DFT results

CoMn2O4 (space group Fd-3m) by WC (remark: not the ground state) → D(E) averaged from about 0.4 eV below to about 0.4 eV above EF 0.621 states/eV per atom, spin polarization around the Fermi energy -95.68 %, largest local magnetic moment (spin contribution) 2.182 μB
PdNi7Ge7Si (space group Pm), +1.6% (001) biaxial strain, out-of-plane dimension fixed by PBE → D(E) averaged from about 0.4 eV below to about 0.4 eV above EF 0.358 states/eV per atom, energy relative to the unstrained structure 6.602 meV/atom, average in-plane normal stress (+ tensile, − compressive) 4.658 GPa
Re4SeTe7 (space group P3m1) by LDA → D(E) averaged from about 0.4 eV below to about 0.4 eV above EF 0.849 states/eV per atom
Co5Ag6Au (space group P3m1) by PBEsol (remark: doubtful) → D(E) averaged from about 0.4 eV below to about 0.4 eV above EF 1.005 states/eV per atom, spin polarization around the Fermi energy -34.05 %, largest local magnetic moment (spin contribution) 1.930 μB
Co3NiSi8 (space group C2/m), +1% (001) biaxial strain by PBEsol → D(E) averaged from about 0.4 eV below to about 0.4 eV above EF 0.269 states/eV per atom, energy relative to the unstrained structure 2.046 meV/atom, average in-plane normal stress (+ tensile, − compressive) 2.700 GPa
beta-Ag2Te (space group P21/c), +4.5% shear strain between [010] and [100] by r2SCAN (remark: doubtful) → D(E) averaged from about 0.4 eV below to about 0.4 eV above EF 0.041 states/eV per atom
HgBi2 (space group P21/c), on the lattice of RhBi2 by revPBE → D(E) averaged from about 0.4 eV below to about 0.4 eV above EF 0.488 states/eV per atom
Pt10Zn3Sn3 (space group Amm2), +2.4% (100) biaxial strain by rev-vdW-DF2 → D(E) averaged from about 0.4 eV below to about 0.4 eV above EF 0.316 states/eV per atom